Sc$_{6}$Zn$_{6}$Sn$_{2}$Si (No. 12) was studied in OFR2, where its volume equals 18.1 Å³ per atom.

Sc$_{4}$IrCu$_{2}$In (No. 166) was studied in DFT-PBEsol, where its volume equals 17.8 Å³ per atom.

TaRhCuGa (No. 216) was studied in DFT-r2SCAN, where its volume equals 14.4 Å³ per atom.

CaCo$_{4}$In$_{6}$ (No. 121) was studied in SevenNet-0 (machine-learned potential), where its volume equals 19.7 Å³ per atom.